Compound & Space group & Case & Functional & ΔE_F* (r2SCAN) [eV] \\
\hline
(001)-oriented Ti4N surface & C2/m & slab: large & DFT-r2SCAN & -3.041 \\
(100)-oriented CoNi2O4 spinel surface & Fd-3m & - & DFT-r2SCAN & -0.47 \\
CuTi2Si2 & C2/m & - & DFT-r2SCAN & -1.278 \\
(150)-oriented ZnTi2O surface & Cmcm & - & DFT-r2SCAN & -2.284 \\
(0001)-oriented Hf4N3 surface & R3m & slab: large & DFT-r2SCAN & -2.899 \\
(010)-oriented CuHf2Ge4 surface & Cmcm & slab: large & DFT-r2SCAN & -1.157 \\
(11-20)-oriented Fe3Ta4 surface & P6/mmm & slab: large & DFT-r2SCAN & -2.224 \\
(111)-oriented Co4HoTb surface & F-43m & - & DFT-r2SCAN & -2.875 \\
(10-10)-oriented CuHf5Sb3 surface & P63/mcm & - & DFT-r2SCAN & -2.494 \\
(114)-oriented D023 hafnium trialuminide surface & I4/mmm & - & DFT-r2SCAN & -1.992 \\
Sc2Zr3N4 & C2/m & (010) surface, slab: large & DFT-r2SCAN & -2.455 \\
(100)-oriented Ta2SrNaO6 surface & Cmmm & slab: large & DFT-r2SCAN & -3.079 \\